DFT results

Mo(110)-(2×1)-O, 0.5 ML O in threefold hollow sites, one impact of a neutral 50 eV Ar atom, normal incidence, aimed at a point 0.1 Å from the middle of the widest gap between the top atoms, trajectory passing 1.57 Å from a Mo atom 0.1 Å below the top and 1.60 Å from a Mo atom 0.1 Å below the top, slab at 0 K, depth measured down from the host's highest atom, negative above it by r2SCAN molecular dynamics (remark: one trajectory, not a mean) => depth of the projectile at t = 28.3 fs 0.03 Å, depth of the projectile at t = 34.9 fs 0.65 Å, depth of the projectile at t = 39.4 fs 0.95 Å, depth of the projectile at t = 51.9 fs 0.62 Å, depth of the projectile at t = 76.1 fs -0.60 Å, depth of the projectile at t = 110 fs -2.52 Å
bare Si(100), with buckled dimers (p(2×2)), one impact of a neutral 50 eV Ar atom, incident at 55° from the normal, on a line that passes 1.52 Å from Si 0.7 Å below the top and 1.34 Å from Si 1.4 Å below the top, slab at 0 K, depths below the host's highest atom, negative above it by r2SCAN molecular dynamics (remark: one trajectory, not a mean) => depth of the projectile at t = 290.8 fs -3.38 Å
rearranged form of amorphous Si3N4 with F and NH, one impact of a neutral 5 eV O atom, incident along the normal, on a line that passes 1.77 Å from H 0.7 Å above the top and 1.30 Å from N at the top, slab at 0 K, depths below the host's highest atom, negative above it by r2SCAN molecular dynamics (remark: one trajectory, not a mean; a learned potential made the glass) => depth of the projectile at t = 1.2 fs -2.86 Å, depth of the projectile at t = 9.2 fs -2.23 Å, depth of the projectile at t = 17.2 fs -1.60 Å, depth of the projectile at t = 25.3 fs -0.99 Å, depth of the projectile at t = 33.5 fs -0.36 Å, depth of the projectile at t = 41.9 fs 0.14 Å
α-quartz SiO<sub>2</sub>(0001) with 9.7 geminal silanols per nm² after 9.7 OH per nm² were exchanged for F, one impact of a neutral 25 eV Ar atom, θ<sub>i</sub> = 0°, b = 1.19 Å from F at +1.3 Å and 1.39 Å from Si at 0 Å relative to the top, T<sub>slab</sub> = 0 K, depth positive below the host's top atom and negative above by r2SCAN molecular dynamics (remark: one trajectory, not a mean) => depth of the projectile at t = 34.1 fs -1.18 Å, depth of the projectile at t = 42.3 fs -0.63 Å, depth of the projectile at t = 97.7 fs -0.02 Å, depth of the projectile at t = 161.6 fs -1.09 Å, depth of the projectile at t = 211.7 fs -2.67 Å, depth of the projectile at t = 241.1 fs -3.68 Å